DFT results

r2SCAN+D3(BJ) gives SrAgO2 (C2/m) a minimum optical phonon frequency ω$_{min}$ at the Γ point (imaginary modes negative) of 59.05 cm⁻¹.
PET-MAD-S 1.6 (machine-learned potential) predicts that wurtzite GaAs has a minimum optical phonon frequency ω$_{min}$ at the Γ point (imaginary modes negative) of 63.29 cm⁻¹.
r2SCAN meta-GGA predicts that MnPb$_2$ (I4/mcm) (under +1.5% shear between [110] and [001]) has a minimum optical phonon frequency ω$_{min}$ at the Γ point (imaginary modes negative) of 46.45 cm⁻¹.
PET-OMat-S (machine-learned potential) gives Ba3Sr3P3ICl2 (Cm) (-3.6% biaxial strain in the (001) plane, other dimensions held) a minimum optical phonon frequency ω$_{min}$ at the Γ point (imaginary modes negative) of 60.10 cm⁻¹.
DFT (PBEsol) gives V$_2$MoMn (F$\bar{4}$3m) a minimum optical phonon frequency ω$_{min}$ at the Γ point (imaginary modes negative) of 256.5 cm⁻¹.
DFT (PBEsol) gives In$_3$B$_2$P$_2$As$_3$ (R3m) a minimum optical phonon frequency ω$_{min}$ at the Γ point (imaginary modes negative) of 31.50 cm⁻¹.
r2SCAN meta-GGA gives LT-ZrMo$_2$O$_8$ a minimum optical phonon frequency ω$_{min}$ at the Γ point (imaginary modes negative) of 31.44 cm⁻¹, an average ε$_∞$ of 3.462 and an isotropically averaged refractive index n(λ → ∞) of 1.861.
r2SCAN meta-GGA gives Zn$_6$S$_2$TeSe$_3$ (P1) ([001] axis strained by +1.5%, remaining dimensions unchanged) a minimum optical phonon frequency ω$_{min}$ at the Γ point (imaginary modes negative) of 57.62 cm⁻¹, an average ε$_∞$ of 6.385 and an isotropically averaged refractive index n(λ → ∞) of 2.527.
PET-OMat-S+D3(BJ) (machine-learned potential) predicts that TiBr$_2$ (R3m) has a minimum optical phonon frequency ω$_{min}$ at the Γ point (imaginary modes negative) of 119.5 cm⁻¹.
HSEsol gives CuPtAl2 (Cmmm) a minimum optical phonon frequency ω$_{min}$ at the Γ point (imaginary modes negative) of 99.13 cm⁻¹.
r2SCAN meta-GGA predicts that K$_2$CaMgF$_6$ (Fm$\bar{3}$m) (lattice fixed to that of Rb$_2$CaMgF$_6$) has a minimum optical phonon frequency ω$_{min}$ at the Γ point (imaginary modes negative) of -41.65 cm⁻¹, an average ε$_∞$ of 1.992, an isotropically averaged refractive index n(λ → ∞) of 1.411 and a birefringence n$_∥$ − n$_⊥$ relative to the optic axis of 0.000.
PET-OMat-S (machine-learned potential) predicts that NaGaO$_2$ (R$\bar{3}$m) (+2% equibiaxial strain in (0001)) has a minimum optical phonon frequency ω$_{min}$ at the Γ point (imaginary modes negative) of 153.8 cm⁻¹.
PET-MAD-S 1.6 (machine-learned potential) gives NaAgCdGeSe$_4$ (I$\bar{4}$) a minimum optical phonon frequency ω$_{min}$ at the Γ point (imaginary modes negative) of 30.82 cm⁻¹.
DFT (PBEsol) predicts that Sc$_2$Au$_4$Cu$_2$B (I4/mmm) has a minimum optical phonon frequency ω$_{min}$ at the Γ point (imaginary modes negative) of -42.09 cm⁻¹.
DFT (PBEsol) predicts that AuAs (P2$_1$/m) has a minimum optical phonon frequency ω$_{min}$ at the Γ point (imaginary modes negative) of 46.74 cm⁻¹.
r2SCAN meta-GGA predicts that AlGe$_2$Sb (I$\bar{4}$2d) has a minimum optical phonon frequency ω$_{min}$ at the Γ point (imaginary modes negative) of 67.62 cm⁻¹.